{"compound": "orthorhombic SnZr₂SrS₆", "space_group": "#31", "method": "DFT (r2SCAN)", "heat of formation [eV atom⁻¹]": -1.65}
{"compound": "hexagonal Ga₂Mg", "space_group": "#194", "method": "DFT (PBE)", "heat of formation [eV atom⁻¹]": -0.12, "measured": "Ga2Mg (phase not stated): formation enthalpy = -27.72 kJ/mol, or -0.09575 eV/atom (derived from measured fusion and liquid mixing enthalpies, fusion and mixing calorimetry)"}